| Formula | Space group | Theory | Result |
|---|---|---|---|
| MnBPO4(OH)2 | P3_121, #152 | r²SCAN+U | field gradient Vzz (B) -0.35 ×10²¹ V/m²; field gradient's asymmetry (B) 0.83; quadrupole coupling size (B) 0.346 MHz; highest NQR line (B) 0.192 MHz; field gradient Vzz (P) -2.13 ×10²¹ V/m²; field gradient's asymmetry (P) 0.58 |
| Tl2PO3 | Pbca, #61 | r²SCAN | field gradient Vzz (P) 1.11 ×10²¹ V/m²; field gradient's asymmetry (P) 0.64 |
| KV2SbO8 | Pnma, #62 | r²SCAN | field gradient Vzz (K) -0.89 ×10²¹ V/m²; field gradient's asymmetry (K) 0.89; quadrupole coupling size (K) 1.30 MHz; highest NQR line (K) 0.729 MHz; field gradient Vzz (Sb) 0.89 ×10²¹ V/m²; field gradient's asymmetry (Sb) 0.08 |
| Tl3Pu2ZrS6 | C2/m, #12 | r²SCAN+rVV10 | field gradient Vzz (Zr) 1.28 ×10²¹ V/m²; field gradient's asymmetry (Zr) 0.01; quadrupole coupling size (Zr) 5.43 MHz; highest NQR line (Zr) 1.63 MHz |
| YMoSi | Pnma, #62 | r²SCAN | field gradient Vzz (Y) 2.23 ×10²¹ V/m²; field gradient's asymmetry (Y) 0.37; field gradient Vzz (Mo) 6.34 ×10²¹ V/m²; field gradient's asymmetry (Mo) 0.77; quadrupole coupling size (Mo) 3.37 MHz; highest NQR line (Mo) 0.927 MHz |
| Mg6RhAg2 | P-3m1, #164 | r²SCAN | field gradient Vzz (Rh) 0.21 ×10²¹ V/m²; field gradient's asymmetry (Rh) 0.00; field gradient Vzz (Ag) -0.83 ×10²¹ V/m²; field gradient's asymmetry (Ag) 0.00 |
| Ge4SbTe5 | Immm | r²SCAN+rVV10 | field gradient Vzz (Sb) -8.37 ×10²¹ V/m²; field gradient's asymmetry (Sb) 0.45; quadrupole coupling size (Sb) 110 MHz; highest NQR line (Sb) 31.8 MHz |
| Ba6SrMg5 | Immm, #71 | r²SCAN | field gradient Vzz (Sr) 0.81 ×10²¹ V/m²; field gradient's asymmetry (Sr) 0.83; quadrupole coupling size (Sr) 5.95 MHz; highest NQR line (Sr) 0.933 MHz |
| Y2NiGe2 | C2/m, #12 | r²SCAN | field gradient Vzz (Ni) -2.42 ×10²¹ V/m²; field gradient's asymmetry (Ni) 0.76; quadrupole coupling size (Ni) 9.48 MHz; highest NQR line (Ni) 5.18 MHz |
| C20H18Cr | P2_1/c, #14 | r²SCAN+rVV10 | field gradient Vzz (Cr) -4.43 ×10²¹ V/m²; field gradient's asymmetry (Cr) 0.39; quadrupole coupling size (Cr) 16.1 MHz; highest NQR line (Cr) 8.24 MHz |
| ZrTiCo11 | Imm2, #44 | r²SCAN | field gradient Vzz (Zr) -1.46 ×10²¹ V/m²; field gradient's asymmetry (Zr) 0.26; quadrupole coupling size (Zr) 6.23 MHz; highest NQR line (Zr) 1.85 MHz; field gradient Vzz (Ti) -2.54 ×10²¹ V/m²; field gradient's asymmetry (Ti) 0.56 |
| BaSr2InN | P4/mmm | r²SCAN+rVV10 | field gradient Vzz (Ba) -28.6 ×10²¹ V/m²; field gradient's asymmetry (Ba) 0.04; quadrupole coupling size (Ba) 163 MHz; highest NQR line (Ba) 81.7 MHz; field gradient Vzz (Sr) -21.3 ×10²¹ V/m²; field gradient's asymmetry (Sr) 0.15 |
| BaCa2LaRu | P4/mmm, #123 | r²SCAN | field gradient Vzz (Ru) 11.2 ×10²¹ V/m²; field gradient's asymmetry (Ru) 0.00; quadrupole coupling size (Ru) 125 MHz; highest NQR line (Ru) 37.4 MHz |
| LaGdV2O8 | I-4m2, #119 | r²SCAN | field gradient Vzz (La) 3.77 ×10²¹ V/m²; field gradient's asymmetry (La) 0.00; quadrupole coupling size (La) 18.8 MHz; highest NQR line (La) 4.02 MHz; field gradient Vzz (Gd) 1.33 ×10²¹ V/m²; field gradient's asymmetry (Gd) 0.00 |
| BiVO(PO4) | P-1, #2 | r²SCAN+U | field gradient Vzz (Bi) -79.0 ×10²¹ V/m²; field gradient's asymmetry (Bi) 0.40; quadrupole coupling size (Bi) 806 MHz; highest NQR line (Bi) 133 MHz; field gradient Vzz (V) 1.96 ×10²¹ V/m²; field gradient's asymmetry (V) 0.42 |
| Na2U2O5F2 | I4/mmm, #139 | r²SCAN+U | field gradient Vzz (Na) -1.21 ×10²¹ V/m²; field gradient's asymmetry (Na) 0.00; quadrupole coupling size (Na) 3.03 MHz; highest NQR line (Na) 1.52 MHz; field gradient Vzz (F) 3.65 ×10²¹ V/m²; field gradient's asymmetry (F) 0.00 |
| LaRh6Ge3Si | P-6m2, #187 | r²SCAN | field gradient Vzz (La) -4.47 ×10²¹ V/m²; field gradient's asymmetry (La) 0.00; quadrupole coupling size (La) 22.3 MHz; highest NQR line (La) 4.78 MHz; field gradient Vzz (Ge) 7.91 ×10²¹ V/m²; field gradient's asymmetry (Ge) 0.25 |
| Zr2VZn | P4/mmm, #123 | r²SCAN | field gradient Vzz (Zr) 0.03 ×10²¹ V/m²; field gradient Vzz (V) 2.09 ×10²¹ V/m²; field gradient's asymmetry (V) 0.00; quadrupole coupling size (V) 2.63 MHz; highest NQR line (V) 0.563 MHz; field gradient Vzz (Zn) -0.58 ×10²¹ V/m² |
| SrNi6Cu6 | Immm, #71 | r²SCAN | field gradient Vzz (Sr) 0.96 ×10²¹ V/m²; field gradient's asymmetry (Sr) 0.85; quadrupole coupling size (Sr) 7.09 MHz; highest NQR line (Sr) 1.11 MHz |
| CePtZn | Pnma, #62 | r²SCAN | field gradient Vzz (Zn) -2.54 ×10²¹ V/m²; field gradient's asymmetry (Zn) 1; quadrupole coupling size (Zn) 7.48 MHz; highest NQR line (Zn) 1.98 MHz |
| Y3Mg3Zn2Ga | P-62m, #189 | r²SCAN | field gradient Vzz (Y) 4.84 ×10²¹ V/m²; field gradient's asymmetry (Y) 0.91; field gradient Vzz (Mg) 0.35 ×10²¹ V/m²; field gradient's asymmetry (Mg) 0.65; quadrupole coupling size (Mg) 1.70 MHz; highest NQR line (Mg) 0.477 MHz |
| HfBi | Pmmn | r²SCAN+rVV10 | field gradient Vzz (Hf) 15.7 ×10²¹ V/m²; field gradient's asymmetry (Hf) 0.96; quadrupole coupling size (Hf) 1275 MHz; highest NQR line (Hf) 246 MHz; field gradient Vzz (Bi) -39.9 ×10²¹ V/m²; field gradient's asymmetry (Bi) 0.83 |
| La2TiRh4Ge3 | P-4m2 | r²SCAN | field gradient Vzz (La) 4.55 ×10²¹ V/m²; field gradient's asymmetry (La) 0.86; quadrupole coupling size (La) 22.7 MHz; highest NQR line (La) 4.47 MHz; field gradient Vzz (Ti) 2.36 ×10²¹ V/m²; field gradient's asymmetry (Ti) 0.00 |
| Mo4Cr | I4/m, #87 | r²SCAN | field gradient Vzz (Mo) 1.26 ×10²¹ V/m²; field gradient's asymmetry (Mo) 0.21; quadrupole coupling size (Mo) 0.671 MHz; highest NQR line (Mo) 0.199 MHz; field gradient Vzz (Cr) 1.53 ×10²¹ V/m²; field gradient's asymmetry (Cr) 0.00 |
| In4SeS5 | Pmmn, #59 | r²SCAN+rVV10 | field gradient Vzz (Se) -18.8 ×10²¹ V/m²; field gradient's asymmetry (Se) 0.25 |
| CsKCeS3 | C2/c, #15 | r²SCAN+rVV10 | field gradient Vzz (Cs) 3.18 ×10²¹ V/m²; field gradient's asymmetry (Cs) 0.79; quadrupole coupling size (Cs) 0.264 MHz; highest NQR line (Cs) 0.053 MHz; field gradient Vzz (K) 1.47 ×10²¹ V/m²; field gradient's asymmetry (K) 0.37 |
| Tl2BaSnSe4 | I-42m | r²SCAN+rVV10 | field gradient Vzz (Tl) -12.5 ×10²¹ V/m²; field gradient's asymmetry (Tl) 0.02; field gradient Vzz (Ba) -10.4 ×10²¹ V/m²; field gradient's asymmetry (Ba) 0.00; quadrupole coupling size (Ba) 59.1 MHz; highest NQR line (Ba) 29.5 MHz |
| SrCPH6I3 | Pm | r²SCAN | field gradient Vzz (Sr) -0.95 ×10²¹ V/m²; field gradient's asymmetry (Sr) 0.08; quadrupole coupling size (Sr) 7.04 MHz; highest NQR line (Sr) 1.17 MHz; field gradient Vzz (C) 1.77 ×10²¹ V/m²; field gradient's asymmetry (C) 0.08 |
| La3TiSb5 | P6_3/mcm, #193 | r²SCAN+rVV10 | field gradient Vzz (La) -2.76 ×10²¹ V/m²; field gradient's asymmetry (La) 0.75; quadrupole coupling size (La) 13.7 MHz; highest NQR line (La) 2.77 MHz; field gradient Vzz (Ti) -3.65 ×10²¹ V/m²; field gradient's asymmetry (Ti) 0.00 |
| Cs3K3Te2Se4 | P-62m | r²SCAN+rVV10 | field gradient Vzz (Cs) -3.56 ×10²¹ V/m²; field gradient's asymmetry (Cs) 0.54; quadrupole coupling size (Cs) 0.296 MHz; highest NQR line (Cs) 0.061 MHz; field gradient Vzz (K) -0.65 ×10²¹ V/m²; field gradient's asymmetry (K) 0.05 |
| Ti3Pd12Ag | P4/mmm, #123 | r²SCAN | field gradient Vzz (Ag) 2.27 ×10²¹ V/m²; field gradient's asymmetry (Ag) 0.00 |
| La2MnZrS6 | P2_1/c, #14 | r²SCAN | field gradient Vzz (La) -8.53 ×10²¹ V/m²; field gradient's asymmetry (La) 0.29; quadrupole coupling size (La) 42.5 MHz; highest NQR line (La) 9.03 MHz; field gradient Vzz (Mn) 2.20 ×10²¹ V/m²; field gradient's asymmetry (Mn) 0.57 |